Simulation summary

1. (NH2 + H)/Si(100)-(2×1) at one pair per dimer with all NH2 along the same edge of the row, reaction N-H* + MgCp2 → N-Mg(C5H5)* + CpH (first ligand exchange), 1.18 nm² surface cell: rev-vdW-DF2//r2SCAN+rVV10 (remark: r2SCAN+rVV10 missed its lab check on barriers) energy barrier relative to the adsorbed reactants 0.77 eV, relative energy of the TS (separated reactants = 0) -0.16 eV, activation barrier for the reverse reaction, starting from the adsorbed products 0.33 eV, overall barrier height including desorption, max(Ej − Ei) over all states i and later states j 0.78 eV
2. methylated amorphous SiO2 as a model for SiOCH, with 2.8 Si–CH3 nm⁻² and 1.4 OH nm⁻², reaction O-H* + Si2Cl6 → O-Si(SiCl3)Cl2* + HCl, 1.45 nm² surface unit cell: r2SCAN+rVV10 (remark: this method missed its lab check on barriers; one patch of a glass that a learned potential made; the slab may have a lower form) activation energy from the adsorbed state 0.83 eV, ETS − E(separated reactants) 0.29 eV